First-principles data

Formula & Symmetry & System & Functional & Remark & ⁶⁹Ga isotropic hyperfine coupling [MHz] & ⁶⁹Ga anisotropic hyperfine parameter b (A∥ = a + 2b) [MHz] \\
\hline
wurtzite GaN & P63mc & Fe on Ga's site next to interstitial N, charge +2, spin 2, about C1 symmetry, nucleus: Ga with 4 N at 1.94 to 1.97 Å, 3.26 Å from the atom with the most spin & PBEsol on HSE06 geometries & may be spin-contaminated; the isotropic part lacks core polarization & 8.99 & 1.78 \\